Simulation summary

With r2SCAN meta-GGA, we obtain for Ag1 Ir1 Ti4 (P4/mmm) a B0 of 148 GPa.
With r2SCAN meta-GGA, we obtain for Al2 Mo1 Ru3 (P4/mmm) a B0 of 241 GPa.